Computed values

Within r2SCAN, orthorhombic FeCoB8 (Fdd2, orthorhombic) is found to have a D_calc of 4.67 g/cm3, a cohesive energy of 5.95 eV atom⁻¹ and a DOS(EF) of 0.149 per eV per atom.
orthorhombic MgZn2BeTe4 (Pmn21, orthorhombic) was studied in r²SCAN+rVV10, where its D_calc equals 5.02 g/cm3, its energy relative to competing phases equals 21 meV/atom and its cohesive energy equals 2.99 eV atom⁻¹.
monoclinic IrZn (C2/m, monoclinic) (without spin polarization) was studied in r2SCAN, where its D_calc equals 15.40 g/cm3, its cohesive energy equals 4.51 eV atom⁻¹ and its DOS(EF) equals 0.258 per eV per atom.
tetragonal IrNbMoO6 (P42nm, tetragonal) was studied in r²SCAN+rVV10, where its D_calc equals 7.91 g/cm3, its energy relative to competing phases equals 147 meV/atom and its cohesive energy equals 6.17 eV atom⁻¹.
orthorhombic MoTeS (Pnnm, orthorhombic) was studied in r²SCAN+rVV10, where its D_calc equals 6.51 g/cm3, its energy relative to competing phases equals 9 meV/atom and its cohesive energy equals 4.50 eV atom⁻¹.
rhombohedral MgIn4Te4 (R-3m, rhombohedral) was studied in PBEsol, where its D_calc equals 6.21 g/cm3, its energy relative to competing phases equals 29 meV/atom and its DOS(EF) equals 0.28 per eV per atom.
trigonal Sc2TeO6 (P321, trigonal) was studied in r2SCAN, where its D_calc equals 4.88 g/cm3, its energy relative to competing phases equals -77 meV/atom and its cohesive energy equals 5.74 eV atom⁻¹.
Within r2SCAN, orthorhombic InAlO3 (Pnma, orthorhombic) is found to have a D_calc of 5.31 g/cm3, an energy relative to competing phases of 19 meV/atom and a cohesive energy of 5.46 eV atom⁻¹.
tetragonal NbGa2Al (I4/mmm, tetragonal) was studied in r2SCAN, where its D_calc equals 6.93 g/cm3, its energy relative to competing phases equals 51 meV/atom, its cohesive energy equals 4.30 eV atom⁻¹ and its DOS(EF) equals 0.14 per eV per atom.
Within r2SCAN, rhombohedral Ni4In2RhRuO12 (R3, rhombohedral) is found to have a D_calc of 6.80 g/cm3 and an energy relative to competing phases of 83 meV/atom.
monoclinic BaCa7N4 (P21/m, monoclinic) was studied in LDA, where its D_calc equals 2.92 g/cm3, its energy relative to competing phases equals 45 meV/atom and its DOS(EF) equals 0.16 per eV per atom.
orthorhombic GdMg11Si12O36 (Pmm2, orthorhombic) was studied in r2SCAN, where its D_calc equals 4.42 g/cm3, its energy relative to competing phases equals 310 meV/atom and its cohesive energy equals 5.80 eV atom⁻¹.
Within r²SCAN+rVV10, Pt3Hg2Bi2 (R-3m) is found to have a D_calc of 15.09 g/cm3, an energy relative to competing phases of 72 meV/atom, a cohesive energy of 3.69 eV atom⁻¹ and a DOS(EF) of 0.39 per eV per atom.
Within r2SCAN, monoclinic ZrTi8O6 (P2/m, monoclinic) is found to have a D_calc of 5.10 g/cm3, an energy relative to competing phases of 58 meV/atom, a cohesive energy of 6.29 eV atom⁻¹ and a DOS(EF) of 0.31 per eV per atom.
Within r2SCAN, hexagonal Ti6GaC5Sb (P-6m2, hexagonal) is found to have a D_calc of 5.45 g/cm3, an energy relative to competing phases of 33 meV/atom, a cohesive energy of 6.35 eV atom⁻¹ and a DOS(EF) of 0.23 per eV per atom.
TiNi6Pt4ZnAl8 (I4/mmm) was studied in r2SCAN, where its D_calc equals 9.44 g/cm3, its energy relative to competing phases equals 37 meV/atom, its cohesive energy equals 5.05 eV atom⁻¹ and its DOS(EF) equals 0.36 per eV per atom.
Within r²SCAN+rVV10, Tl4Ti3S14 (C2/c) is found to have a D_calc of 4.84 g/cm3, an energy relative to competing phases of -13 meV/atom and a cohesive energy of 4.01 eV atom⁻¹.
trigonal Fe2Pt3Al (P-3m1, trigonal) was studied in r2SCAN, where its D_calc equals 14.12 g/cm3, its energy relative to competing phases equals 106 meV/atom, its cohesive energy equals 5.49 eV atom⁻¹ and its DOS(EF) equals 0.29 per eV per atom.
InMo(PO4)3 (R-3) was studied in r2SCAN, where its D_calc equals 3.43 g/cm3, its energy relative to competing phases equals 7 meV/atom and its cohesive energy equals 5.29 eV atom⁻¹.
cubic TaBe (Fd-3m, cubic) was studied in r2SCAN, where its D_calc equals 12.06 g/cm3, its cohesive energy equals 6.00 eV atom⁻¹ and its DOS(EF) equals 0.771 per eV per atom.
Within r2SCAN, SiB6 (R-3m) is found to have a D_calc of 2.36 g/cm3, an energy relative to competing phases of 63 meV/atom and a DOS(EF) of 0.06 per eV per atom. Experiment gives SiB6 (Pnnm) a density of 2.43 g/cm³ (theoretical density).
Within r2SCAN, hexagonal YPt2B (P6222, hexagonal) is found to have a D_calc of 12.50 g/cm3, an energy relative to competing phases of -83 meV/atom, a cohesive energy of 6.52 eV atom⁻¹ and a DOS(EF) of 0.20 per eV per atom.
cubic KSnSbO3 (P213, cubic) was studied in r2SCAN, where its D_calc equals 3.87 g/cm3, its energy relative to competing phases equals 167 meV/atom and its cohesive energy equals 3.96 eV atom⁻¹.
orthorhombic Si5Se2S8 (Ibam, orthorhombic) was studied in r²SCAN+rVV10, where its D_calc equals 2.46 g/cm3, its energy relative to competing phases equals 14 meV/atom and its cohesive energy equals 4.28 eV atom⁻¹.